Computed values

Formula; Case; Theory; Remark; Result
GaN(0001) with Cl at three quarters of a monolayer relative to the top Ga layer; etch step *GaCl + HF(g) → *GaCl-F + H (on 1 N) (HF splitting its H-F bond), site with one Ga atom initially bonded to three N (1.94, 1.95, 1.97 Å) and one Cl (2.17 Å), 1.05 nm² surface cell; RPBE//r2SCAN+rVV10; "not checked against measurements; a barrierless path may exist; a higher saddle may lie on the way; the polar slab has an unscreened field; the saddle covers only a later part of the step; the saddle covers only part of the step"; reverse barrier 0.63 eV
CuInP2Se6 (monolayer, CuInP2S6-type); at +4% biaxial strain, in a form with the mobile ion in the middle plane, moved towards the phosphorus, on the polar form's lattice; r2SCAN meta-GGA; not checked against measurements; energy difference ΔE vs. the polar structure 197.58 meV per 10-atom cell
Al(N(CH3)2)3* + CuI* → Al(N(CH3)2)3I* + Cu* on the Al/Cu-terminated (101) surface of θ-CuAl2; -; optB88-vdW//rev-vdW-DF2; this method puts whole depositions too far uphill; surface reaction energy ΔE, each adsorbate in its own cell 0.25 eV
amorphous mixed oxide of indium, gallium and zinc in the atomic proportions 2:1:1; "O atom (bonded to 3 In; 3.98 Å from the defect) at interstitial H (charge +1; as a hydroxyl; nearest metals In at 2.5 Å, In at 2.5 Å, Ga at 2.5 Å, Ga at 2.5 Å and In at 2.9 Å)"; r2SCAN meta-GGA; "not checked against measurements; a learned potential made the glass; without the cell's charged background, about 0.2 eV higher per unit of positive charge; with the core hole its sign may differ"; "initial-state chemical shift of the O 1s binding energy from its mean in the defect-free film -0.05 eV; ΔEB(O 1s, initial state) with respect to the same site in the defect-free cell 0.05 eV"